First-principles data

Task: estimate the r²SCAN+rVV10 result for orthorhombic Ca$_{2}$ZnBi$_{2}$ [Cmc2$_{1}$].
Answer: linear pressure coefficient of E$_{g}$ -160 meV/GPa, theoretical band-gap deformation potential dE_g/d ln V 5.19 eV, theoretical V(∂E$_{g}$^dir/∂V) 0.61 eV and hydrostatic bulk modulus 32.5 GPa

Task: estimate the r²SCAN+rVV10 result for C11H8CdClN3S [P-1].
Answer: linear pressure coefficient of E$_{g}$ 16.4 meV/GPa, theoretical band-gap deformation potential dE_g/d ln V -0.24 eV, theoretical V(∂E$_{g}$^dir/∂V) 0.31 eV and hydrostatic bulk modulus 14.3 GPa